Computed values

With DFT (LDA), we obtain for Sb on the Cd site (site 1 of 2) in trigonal MgCd$_2$ZnO$_4$ (space group P3m1, trigonal) (substituted fraction x = 1/8) (remark: doubtful: it includes the strain energy of another functional's geometry) a substitutional energy of 1.05 eV.
With PBE+D3(BJ), we obtain for Bi on the Se site in orthorhombic SbSeI (space group Pnma, orthorhombic) (substituted fraction x = 1/8) a substitutional energy of 1.40 eV.
Calculations on Cd on the Ga site in tetragonal Ag$_2$InGaTe$_4$ (space group I$\bar{4}$, tetragonal) (substituted fraction x = 1/4) with DFT (LDA) (remark: doubtful) yield a substitutional energy of 0.31 eV.
Calculations on W substituting for Hf (3-fold site) in η-Hf3N2 (space group R-3m) (1 in 21) with PET-OMat-S (machine-learned potential) yield a substitutional energy of 1.66 eV.